{"formula": "Mn4Si7", "sg": "P-4c2", "experiment": "formation enthalpy = -73.7 kcal/mol (tetragonal, 298 K)", "xc": "r2SCAN meta-GGA", "formation energy [eV per atom]": -0.24}
{"formula": "Ba9Bi4C6H6Te4I5F17", "sg": "P3", "xc": "rev-vdW-DF2", "formation energy [eV per atom]": -2.16}
{"formula": "cubic TiTaTc₂", "sg": "Fm3̄m", "xc": "r2SCAN meta-GGA", "density [g/cm³]": 11.47, "energy above competing phases [meV/atom]": -15, "cohesive energy [eV/atom]": 6.88, "states at Fermi level [per eV per atom]": 0.74}
{"formula": "RbSnGeSbTe", "sg": "P42", "xc": "HSE06 hybrid DFT", "calculated least direct gap [eV]": 0.78, "density [g/cm³]": 4.84, "energy above competing phases [meV/atom]": 144}
{"formula": "triclinic Cu₂In₂SnS₅", "sg": "P1", "xc": "optB86b-vdW", "volume [Å³ per atom]": 22.4}
{"formula": "rhombohedral CaHgO₂", "sg": "R3̄m", "case": "(011̄2) surface plane", "xc": "r2SCAN meta-GGA", "ionization potential [eV]": 5.43}
{"formula": "RaHfSe3", "sg": "Pnma", "xc": "HSE06 hybrid DFT", "calculated least direct gap [eV]": 0.66, "calculated band gap with spin-orbit coupling [eV]": 0.49}
{"formula": "triclinic Sc₂Fe", "sg": "P1̄", "xc": "r2SCAN meta-GGA", "remark": "the magnetic order is undecided", "largest atomic moment [μB]": 2.31, "magnetisation [T]": 0.00, "size of the spin polarisation at Fermi level [%]": 0.00, "lead of parallel spins over the best other order [meV per magnetic atom]": -4}
{"formula": "Zr7I6Br8", "sg": "R3", "xc": "HSE06 hybrid DFT", "calculated band gap [eV]": 1.06}
{"formula": "Zn2AuInTe4", "sg": "Pmn21", "xc": "phonons at Γ and the response to a field (r²SCAN)", "static permittivity, as AMSET was given it": 12.7, "polar phonon's effective energy [meV]": 19}
{"formula": "Zn2CoMn9N12", "sg": "P3m1", "xc": "r2SCAN meta-GGA", "formation energy [eV per atom]": -0.33}
{"formula": "delafossite LuAgO₂", "xc": "r²SCANh, of the electrons alone, at long wavelengths", "birefringence": 0.064, "refractive index": 2.124}
{"formula": "GaN", "case": "temperature: 300, grain: 20", "experiment": "thermal conductivity = 2.3 W/(cm K), or 230 W/(m K) (wurtzite, 298 K)", "xc": "Boltzmann equation in the hybrid HSE06", "mean lattice thermal conductivity at 300 K by the Boltzmann equation in HSE06 [W/(m K)]": 235.05, "lattice thermal conductivity in its worst direction at 300 K by the Boltzmann equation in HSE06 [W/(m K)]": 231.85, "ratio of the best direction's lattice thermal conductivity to the worst's at 300 K by the Boltzmann equation in HSE06": 1.02, "mean width of the phonons, as a share of their frequency, at 300 K by the Boltzmann equation in HSE06 [%]": 0.18, "share of the lattice thermal conductivity that is tunnelling between modes at 300 K by the Boltzmann equation in HSE06 [%]": 0.02, "mean lattice thermal conductivity in HSE06 at 300 K in grains of 20 nm [W/(m K)]": 21.4}
{"formula": "orthorhombic Ba₂YCu", "sg": "Cmcm", "xc": "r2SCAN meta-GGA", "volume [Å³ per atom]": 42.6}
{"formula": "monoclinic Be₂GeSiN₄", "sg": "P2₁", "xc": "HSE06 hybrid DFT", "lattice thermal conductivity along a at 300 K by the Boltzmann equation in HSE06 [W/(m K)]": 71.47, "lattice thermal conductivity along b at 300 K by the Boltzmann equation in HSE06 [W/(m K)]": 78.16, "lattice thermal conductivity along c at 300 K by the Boltzmann equation in HSE06 [W/(m K)]": 69.28, "free path beyond which half of the heat is carried at 300 K by the Boltzmann equation in HSE06 [nm]": 297.3, "mean lattice thermal conductivity with one isotope of each element at 300 K by the Boltzmann equation in HSE06 [W/(m K)]": 83.13, "share of the heat-carrying phonons' scattering that is by four-phonon collisions at 300 K by the Boltzmann equation in HSE06 [%]": 1.1}
{"formula": "tetragonal YSbTe₄", "sg": "P4mm", "xc": "optB86b-vdW", "density [g/cm³]": 6.36, "energy above competing phases [meV/atom]": 44, "states at Fermi level [per eV per atom]": 0.25}
{"formula": "Pd3BeZn2", "sg": "P4/mmm", "case": "spin-orbit: if heavy", "xc": "phonons alone in r²SCAN, at 300 K", "phonon-limited resistivity at 300 K in r2SCAN, with any correction for spin-orbit coupling [μΩ cm]": 4.63, "mean free path of electrons at 300 K in r2SCAN, with any correction for spin-orbit coupling [nm]": 27.1}
{"formula": "Li3MgBiSe", "sg": "R3m", "case": "(01-15) surface", "xc": "r²SCAN+rVV10", "surface energy [J/m²]": 0.49}
{"formula": "tetragonal TiWO₅", "sg": "P4/nmm", "xc": "HSE06 hybrid DFT", "formation energy [eV per atom]": -2.54}
{"formula": "Cu2HgSiTe4", "sg": "Pmn21", "case": "(010) surface", "xc": "r2SCAN meta-GGA", "surface energy [J/m²]": 0.18}
{"formula": "tetragonal BiTh₂Te₃", "sg": "P4̄m2", "xc": "r²SCAN+rVV10", "density [g/cm³]": 9.43, "energy above competing phases [meV/atom]": 108, "cohesive energy [eV/atom]": 4.90, "states at Fermi level [per eV per atom]": 0.51}
{"formula": "AlSb", "case": "temperature: 300", "xc": "derived from AMSET without the carriers' screening of phonons (r²SCAN's bands fitted to HSE06's, with spin-orbit coupling), and from the phonons' Boltzmann equation (r²SCAN)", "peak figure of merit with electrons at 600 K for the lattice scaled from 300 K": 0.14}
{"formula": "tetragonal Sr₆Cu₂O₉", "sg": "P4/mnc", "case": "temperature: 300", "xc": "Boltzmann equation in PET-MAD, on a structure that the potential relaxed and DFT didn't", "mean lattice thermal conductivity at 300 K by the Boltzmann equation in a learned potential [W/(m K)]": 1.11, "lattice thermal conductivity in its best direction at 300 K by the Boltzmann equation in a learned potential [W/(m K)]": 1.13, "lattice thermal conductivity in its worst direction at 300 K by the Boltzmann equation in a learned potential [W/(m K)]": 1.07, "ratio of the best direction's lattice thermal conductivity to the worst's at 300 K by the Boltzmann equation in a learned potential": 1.06, "mean lattice thermal conductivity with one isotope of each element at 300 K by the Boltzmann equation in a learned potential [W/(m K)]": 1.12, "mean width of the phonons, as a share of their frequency, at 300 K by the Boltzmann equation in a learned potential [%]": 5.70}
{"formula": "tetragonal BaRuGe₃", "sg": "I4mm", "xc": "r2SCAN meta-GGA", "net magnetic moment [μB per atom]": 0.00}